With DFT-PBEsol, we obtain for Sc<sub>2</sub>InAlN<sub>4</sub> (Cmmm) an incompressibility of 209 GPa.